Relaxed structures from a DFT study of these cases:
- bis(ethylcyclopentadienyl)ruthenium adsorbed on a full inhibitor layer of chlorotrimethylsilane (bound by SiMe3Cl → SiC3H8Cl* + ½ H2; 2.5 per nm²) on bare Ru(0001)
- the reaction Ru(EtCp)2 → C14H17Ru* + H* (by C-H scission; Ru(EtCp)2 = bis(ethylcyclopentadienyl)ruthenium) at a full inhibitor layer of chlorotrimethylsilane (bound by SiMe3Cl → SiC3H8Cl* + ½ H2; 2.5 per nm²) on bare Ru(0001)
- bis(ethylcyclopentadienyl)ruthenium adsorbed on a full inhibitor layer of chlorotrimethylsilane (bound by SiMe3Cl → SiC3H8Cl* + ½ H2; 2.5 per nm²), less one molecule per cell, on bare Ru(0001)
- the reaction Ru(EtCp)2 → C14H17Ru* + H* (by C-H scission; Ru(EtCp)2 = bis(ethylcyclopentadienyl)ruthenium) at a full inhibitor layer of chlorotrimethylsilane (bound by SiMe3Cl → SiC3H8Cl* + ½ H2; 2.5 per nm²), less one molecule per cell, on bare Ru(0001)

They can include metastable forms and reference structures, such as a clean host or a free molecule. Learned potentials proposed many of the starting structures, and made any amorphous part.

A slab (C23Cl3H42Ru101Si3), relaxed in r2SCAN+rVV10 with the first 50 atoms held:
172
Lattice="13.485 0 0 -6.7425 11.6784 0 0 0 30" pbc="T T F"
Ru 0 1.557 6
Ru 2.697 1.557 6
Ru 5.394 1.557 6
Ru 8.091 1.557 6
Ru 10.788 1.557 6
Ru -1.349 3.893 6
Ru 1.348 3.893 6
Ru 4.045 3.893 6
Ru 6.742 3.893 6
Ru 9.439 3.893 6
Ru -2.697 6.229 6
Ru 0 6.229 6
Ru 2.697 6.229 6
Ru 5.394 6.229 6
Ru 8.091 6.229 6
Ru -4.046 8.564 6
Ru -1.349 8.564 6
Ru 1.348 8.564 6
Ru 4.045 8.564 6
Ru 6.742 8.564 6
Ru -5.394 10.9 6
Ru -2.697 10.9 6
Ru 0 10.9 6
Ru 2.697 10.9 6
Ru 5.394 10.9 6
Ru 1.348 0.779 8.126
Ru 4.045 0.779 8.126
Ru 6.742 0.779 8.126
Ru 9.439 0.779 8.126
Ru 12.136 0.779 8.126
Ru 0 3.114 8.126
Ru 2.697 3.114 8.126
Ru 5.394 3.114 8.126
Ru 8.091 3.114 8.126
Ru 10.788 3.114 8.126
Ru -1.349 5.45 8.126
Ru 1.348 5.45 8.126
Ru 4.045 5.45 8.126
Ru 6.742 5.45 8.126
Ru 9.439 5.45 8.126
Ru -2.697 7.786 8.126
Ru 0 7.786 8.126
Ru 2.697 7.786 8.126
Ru 5.394 7.786 8.126
Ru 8.091 7.786 8.126
Ru -4.046 10.121 8.126
Ru -1.349 10.121 8.126
Ru 1.348 10.121 8.126
Ru 4.045 10.121 8.126
Ru 6.742 10.121 8.126
Ru 2.706 1.539 10.212
Ru -0.006 1.571 10.209
Ru 5.381 1.558 10.23
Ru 8.088 1.568 10.241
Ru -1.346 3.896 10.241
Ru 1.342 3.889 10.235
Ru 4.046 3.89 10.241
Ru 9.435 3.894 10.249
Ru 0.003 6.231 10.244
Ru -0.007 10.901 10.244
Ru 2.706 10.906 10.249
Ru 10.805 1.551 10.273
Ru 6.742 3.896 10.251
Ru -2.695 6.233 10.252
Ru 2.695 6.241 10.257
Ru 5.407 6.237 10.256
Ru 8.096 6.228 10.255
Ru 1.353 8.55 10.264
Ru -4.045 8.56 10.255
Ru -1.346 8.564 10.252
Ru 4.049 8.567 10.262
Ru 6.741 8.562 10.257
Ru -5.403 10.895 10.256
Ru -2.691 10.9 10.252
Ru 5.395 10.915 10.278
Ru 1.396 0.792 12.311
Ru 4.04 0.762 12.282
Ru 6.767 0.752 12.304
Ru 9.406 0.81 12.316
Ru 5.43 3.079 12.325
Ru 10.763 3.149 12.298
Ru 2.724 3.168 12.298
Ru 8.132 3.168 12.286
Ru -1.352 5.397 12.304
Ru 4.05 5.446 12.323
Ru 9.459 5.438 12.304
Ru 6.778 5.473 12.296
Ru -2.736 7.8 12.297
Ru -0.028 7.806 12.35
Ru 2.717 7.789 12.297
Ru 5.413 7.761 12.297
Ru 8.096 7.774 12.306
Ru -4.031 10.12 12.29
Ru -1.399 10.127 12.288
Ru 1.33 10.145 12.279
Ru 4.043 10.084 12.348
Ru 6.779 10.07 12.319
Ru -0.025 3.145 12.36
Ru 12.149 0.772 12.496
Ru 1.376 5.43 12.501
C 0.049 1.676 13.764
C 2.694 4.5 13.838
H 1.075 1.081 14.044
C 7.861 0.216 14.073
H 3.603 5.176 14.149
H 8.882 0.646 14.307
H 1.156 10.825 14.402
Si 0.741 6.243 14.614
Si 5.254 11.506 14.631
H 7.113 9.762 14.714
H -0.128 2.076 14.77
Cl 5.681 2.855 14.801
H 2.472 4.035 14.805
Cl -0.47 8.202 14.75
Cl 3.79 9.79 14.808
H -2.007 11.265 15.141
H -1.441 5.114 15.155
H 2.884 7.346 15.344
Si 6.744 1.022 15.354
C 6.702 10.547 15.37
C -0.461 5.212 15.631
H -5.954 11.211 15.623
H 10.636 1.664 15.665
H -0.051 4.204 15.744
C 2.082 6.777 15.818
C 11.312 0.891 16.033
C -1.347 11.583 15.953
H 8.425 2.534 16.326
H 2.532 5.879 16.252
H 6.36 10.042 16.277
H -0.91 10.695 16.415
H 12.138 1.387 16.551
H -0.596 5.653 16.624
H 1.672 7.369 16.639
H 4.796 0.42 16.708
C 7.766 1.758 16.721
H 10.784 0.276 16.766
H 1.935 9.808 16.916
H 8.376 0.988 17.196
H 7.125 2.211 17.481
H -0.324 8.501 17.62
C 1.436 9.868 17.874
H 3.864 7.007 18.081
H 5.793 8.446 18.094
C 0.244 9.172 18.248
H 4.691 9.809 18.283
C 5.518 9.272 18.753
H 6.377 9.942 18.818
H 1.655 5.71 18.908
C 1.85 10.653 18.996
H 2.716 11.298 19.04
C 3.415 7.088 19.059
C 2.239 6.404 19.494
Ru 1.877 8.553 19.548
C -0.073 9.533 19.593
C 3.883 7.916 20.129
C 5.113 8.768 20.133
C 0.919 10.451 20.066
H -0.918 9.168 20.157
H 5.941 8.191 20.563
C 1.973 6.801 20.841
H 4.949 9.614 20.807
C 2.986 7.73 21.23
H 7.199 0.434 21.299
C 0.955 11.139 21.394
H 1.154 6.458 21.454
H 1.997 11.356 21.646
H 3.072 8.213 22.192
H -0.764 10.203 22.337
C 0.302 10.348 22.52
H 0.761 9.362 22.61
H 0.404 10.869 23.473

A slab (C9Cl3H24Ru100Si3), relaxed in r2SCAN+rVV10 with the first 50 atoms held:
139
Lattice="13.485 0 0 -6.7425 11.6784 0 0 0 25" pbc="T T F"
Ru 0 1.557 6
Ru 2.697 1.557 6
Ru 5.394 1.557 6
Ru 8.091 1.557 6
Ru 10.788 1.557 6
Ru -1.349 3.893 6
Ru 1.348 3.893 6
Ru 4.045 3.893 6
Ru 6.742 3.893 6
Ru 9.439 3.893 6
Ru -2.697 6.229 6
Ru 0 6.229 6
Ru 2.697 6.229 6
Ru 5.394 6.229 6
Ru 8.091 6.229 6
Ru -4.046 8.564 6
Ru -1.349 8.564 6
Ru 1.348 8.564 6
Ru 4.045 8.564 6
Ru 6.742 8.564 6
Ru -5.394 10.9 6
Ru -2.697 10.9 6
Ru 0 10.9 6
Ru 2.697 10.9 6
Ru 5.394 10.9 6
Ru 1.348 0.779 8.126
Ru 4.045 0.779 8.126
Ru 6.742 0.779 8.126
Ru 9.439 0.779 8.126
Ru 12.136 0.779 8.126
Ru 0 3.114 8.126
Ru 2.697 3.114 8.126
Ru 5.394 3.114 8.126
Ru 8.091 3.114 8.126
Ru 10.788 3.114 8.126
Ru -1.349 5.45 8.126
Ru 1.348 5.45 8.126
Ru 4.045 5.45 8.126
Ru 6.742 5.45 8.126
Ru 9.439 5.45 8.126
Ru -2.697 7.786 8.126
Ru 0 7.786 8.126
Ru 2.697 7.786 8.126
Ru 5.394 7.786 8.126
Ru 8.091 7.786 8.126
Ru -4.046 10.121 8.126
Ru -1.349 10.121 8.126
Ru 1.348 10.121 8.126
Ru 4.045 10.121 8.126
Ru 6.742 10.121 8.126
Ru 2.708 1.54 10.218
Ru -0.006 1.571 10.21
Ru 5.38 1.56 10.229
Ru 8.086 1.566 10.242
Ru -1.345 3.891 10.249
Ru 1.346 3.88 10.231
Ru 4.052 3.885 10.245
Ru 6.741 3.896 10.25
Ru 9.441 3.896 10.247
Ru -4.049 8.559 10.249
Ru -1.35 8.569 10.216
Ru -2.696 10.908 10.234
Ru -0.007 10.903 10.249
Ru 2.708 10.905 10.247
Ru 10.804 1.552 10.278
Ru -2.693 6.235 10.272
Ru 0 6.247 10.254
Ru 2.703 6.244 10.25
Ru 5.41 6.235 10.252
Ru 8.097 6.226 10.251
Ru 1.34 8.536 10.276
Ru 4.051 8.568 10.261
Ru 6.738 8.561 10.258
Ru -5.405 10.897 10.258
Ru 5.393 10.913 10.275
Ru 1.396 0.789 12.319
Ru 4.044 0.761 12.282
Ru 6.77 0.753 12.295
Ru 9.404 0.813 12.316
Ru -0.006 3.105 12.34
Ru 5.439 3.081 12.332
Ru 10.76 3.128 12.293
Ru 2.749 3.155 12.321
Ru 8.138 3.164 12.282
Ru 4.056 5.449 12.32
Ru 9.432 5.435 12.294
Ru 6.786 5.476 12.292
Ru -2.731 7.791 12.312
Ru 2.711 7.786 12.297
Ru 5.414 7.761 12.296
Ru 8.091 7.781 12.299
Ru -4.069 10.142 12.274
Ru -1.377 10.132 12.291
Ru 1.337 10.136 12.278
Ru 6.778 10.07 12.311
Ru -1.35 5.4 12.359
Ru 1.431 5.368 12.412
Ru 4.036 10.08 12.35
Ru 12.148 0.763 12.502
Ru -0.003 7.822 12.46
C 0.038 1.672 13.784
C 2.706 4.543 13.841
C 7.812 0.25 14.108
H 1.042 1.061 14.064
H 3.604 5.241 14.146
H 8.835 0.664 14.338
H -1.967 5.05 14.342
Si 0.407 6.271 14.269
Cl -1.478 8.713 14.255
H 1.105 10.858 14.427
Si 5.198 11.507 14.64
H -0.142 2.076 14.788
Cl 5.965 3.016 14.81
H 2.463 4.13 14.825
Cl 3.74 9.771 14.805
H 7.011 9.751 14.868
C -1.143 5.43 14.997
H -2.241 11.645 15.016
Si 6.705 1.063 15.385
H 2.313 7.25 15.545
C 6.615 10.579 15.472
H 10.582 1.727 15.557
H -0.811 4.547 15.553
H -1.64 6.132 15.674
H -6.035 11.246 15.694
C 1.317 6.883 15.797
C 5.181 0.121 15.858
C 11.205 0.938 15.981
H 0.757 7.699 16.264
H -1.294 10.816 16.254
H 6.25 10.146 16.408
H 12.02 1.415 16.534
H 1.415 6.08 16.534
H 4.653 0.675 16.638
H 10.617 0.361 16.697
H 8.489 2.221 16.662
C 7.673 1.538 16.903
H 8.106 0.645 17.362
H 7.027 2.023 17.638

A slab (C23Cl3H42Ru101Si3), relaxed in r2SCAN+rVV10 with the first 50 atoms held:
172
Lattice="13.485 0 0 -6.7425 11.6784 0 0 0 30" pbc="T T F"
Ru 0 1.557 6
Ru 2.697 1.557 6
Ru 5.394 1.557 6
Ru 8.091 1.557 6
Ru 10.788 1.557 6
Ru -1.349 3.893 6
Ru 1.348 3.893 6
Ru 4.045 3.893 6
Ru 6.742 3.893 6
Ru 9.439 3.893 6
Ru -2.697 6.229 6
Ru 0 6.229 6
Ru 2.697 6.229 6
Ru 5.394 6.229 6
Ru 8.091 6.229 6
Ru -4.046 8.564 6
Ru -1.349 8.564 6
Ru 1.348 8.564 6
Ru 4.045 8.564 6
Ru 6.742 8.564 6
Ru -5.394 10.9 6
Ru -2.697 10.9 6
Ru 0 10.9 6
Ru 2.697 10.9 6
Ru 5.394 10.9 6
Ru 1.348 0.779 8.126
Ru 4.045 0.779 8.126
Ru 6.742 0.779 8.126
Ru 9.439 0.779 8.126
Ru 12.136 0.779 8.126
Ru 0 3.114 8.126
Ru 2.697 3.114 8.126
Ru 5.394 3.114 8.126
Ru 8.091 3.114 8.126
Ru 10.788 3.114 8.126
Ru -1.349 5.45 8.126
Ru 1.348 5.45 8.126
Ru 4.045 5.45 8.126
Ru 6.742 5.45 8.126
Ru 9.439 5.45 8.126
Ru -2.697 7.786 8.126
Ru 0 7.786 8.126
Ru 2.697 7.786 8.126
Ru 5.394 7.786 8.126
Ru 8.091 7.786 8.126
Ru -4.046 10.121 8.126
Ru -1.349 10.121 8.126
Ru 1.348 10.121 8.126
Ru 4.045 10.121 8.126
Ru 6.742 10.121 8.126
Ru 2.71 1.543 10.216
Ru 0.003 1.574 10.205
Ru 5.384 1.556 10.231
Ru 8.085 1.566 10.241
Ru -1.342 3.897 10.246
Ru 1.347 3.885 10.228
Ru 4.057 3.881 10.245
Ru 9.443 3.897 10.242
Ru 2.696 6.234 10.238
Ru 5.415 6.227 10.249
Ru -4.055 8.562 10.244
Ru -1.347 8.568 10.218
Ru 4.049 8.569 10.223
Ru -2.695 10.908 10.242
Ru 10.788 1.559 10.252
Ru 6.747 3.892 10.253
Ru -2.692 6.235 10.271
Ru -0.002 6.246 10.255
Ru 8.097 6.227 10.252
Ru 1.332 8.539 10.283
Ru 6.736 8.559 10.272
Ru -5.397 10.9 10.263
Ru -0.005 10.904 10.253
Ru 2.724 10.897 10.264
Ru 5.383 10.898 10.276
Ru 1.397 0.801 12.314
Ru 4.047 0.762 12.28
Ru 6.777 0.755 12.307
Ru 9.412 0.805 12.317
Ru 0.002 3.099 12.341
Ru 5.442 3.072 12.335
Ru 10.759 3.126 12.283
Ru 2.746 3.153 12.321
Ru 8.143 3.163 12.282
Ru 4.063 5.414 12.29
Ru 9.423 5.437 12.293
Ru 6.792 5.465 12.29
Ru -2.729 7.799 12.309
Ru 2.708 7.791 12.29
Ru 5.408 7.753 12.314
Ru 8.109 7.751 12.291
Ru -1.376 10.132 12.298
Ru 1.341 10.147 12.294
Ru -4.038 10.15 12.273
Ru 12.157 0.833 12.375
Ru -1.359 5.403 12.359
Ru 1.433 5.369 12.419
Ru 6.793 10.09 12.353
Ru -0.01 7.82 12.46
Ru 4.028 10.081 12.473
C -0.033 1.65 13.793
C 2.729 4.562 13.826
C 7.898 0.202 14.065
H 0.966 1.068 14.086
H 3.643 5.255 14.111
Si 0.307 6.208 14.247
H 7.483 9.645 14.238
H 8.935 0.604 14.281
H -2.114 4.974 14.254
Cl 3.96 8.412 14.288
Cl -1.477 8.713 14.267
Si 5.26 11.196 14.251
H 1.181 10.803 14.391
H -0.284 1.996 14.804
Cl 5.846 2.912 14.838
H 2.513 4.164 14.818
C -1.287 5.359 14.906
C 6.748 10.185 14.896
H -1.984 11.465 15.316
Si 6.866 1.066 15.373
H 3.063 1.879 15.501
H -0.963 4.478 15.467
H 6.349 9.397 15.54
H -6.116 10.871 15.479
H -1.782 6.073 15.57
H 10.6 0.946 15.735
H 2.073 7.178 15.731
C 11.188 0.037 15.868
C 1.073 6.771 15.873
C 5.506 0.027 16.077
H 8.714 2.449 16.248
H 3.789 10.923 16.24
C 2.322 1.757 16.279
H 1.211 3.708 16.253
H 0.439 7.539 16.324
H 3.878 4.849 16.452
H -0.84 10.764 16.469
H 11.959 0.224 16.622
H 1.131 5.935 16.577
C 8 1.746 16.687
C 1.346 2.723 16.675
H 4.251 6.551 16.759
H 5.015 0.572 16.889
H -4.05 11.355 17.026
C 2.119 0.59 17.08
H 8.564 0.936 17.155
H 5.413 5.298 17.188
C 4.348 5.538 17.155
H 7.443 2.272 17.464
C 0.535 2.168 17.717
H 11.953 2.644 17.703
C 1.022 0.842 17.962
H 5.402 3.047 17.999
C -0.654 2.833 18.336
H -0.495 3.916 18.316
Ru 2.621 2.27 18.372
C 3.703 5.42 18.529
H 2.67 5.777 18.492
H 0.633 0.15 18.693
C 4.642 2.987 18.762
C 3.717 4.031 19.087
H 4.226 6.079 19.234
H 4.904 0.92 19.593
C 4.372 1.86 19.599
H 12.279 1.314 19.786
C -0.952 2.375 19.757
C 2.872 3.532 20.131
H 11.69 2.926 20.176
C 3.274 2.198 20.448
H -0.082 2.528 20.398
H 2.076 4.086 20.605
H 2.833 1.56 21.198
